With r²SCAN, we obtain for GaAl2BP4 (Pm) (remark: doubtful) an average electronic part of the relative permittivity of 8.665 and a directionally averaged long-wavelength refractive index of 2.944.

Calculations on Ga₃Pt₂PdZr₃Li₃ (Imm2, #44) with r²SCAN+D3(BJ)-ATM yield an average electronic part of the relative permittivity of 17.14 and a directionally averaged long-wavelength refractive index of 4.140.

Calculations on BeCd3Te4 (Amm2) with GGA-PBEsol (remark: doubtful) yield an average electronic part of the relative permittivity of 8.598 and a directionally averaged long-wavelength refractive index of 2.932.

Calculations on La₂C₂N₄IBr (Pm, #6) with GGA-PBEsol yield an average electronic part of the relative permittivity of 5.668 and a directionally averaged long-wavelength refractive index of 2.381.

Calculations on GaAgGeSe₄ (I4̄, #82) (+1.2% uniaxial strain along [100]) with GGA-PBEsol (remark: doubtful) yield an average electronic part of the relative permittivity of 9.638 and a directionally averaged long-wavelength refractive index of 3.104.

With GGA-PBEsol, we obtain for CaCs₂Cl₂I₂ (I4/mmm, #139) an average electronic part of the relative permittivity of 3.118, a directionally averaged long-wavelength refractive index of 1.766 and a birefringence (n_e − n_o) of 0.024.

Calculations on Rb2TlInO4 (P2/m) with r²SCAN+D4 yield an average electronic part of the relative permittivity of 4.198 and a directionally averaged long-wavelength refractive index of 2.049.

Calculations on GaNaSe₂O₈ (C2/m, #12) with HLE16 yield an average electronic part of the relative permittivity of 2.664 and a directionally averaged long-wavelength refractive index of 1.632.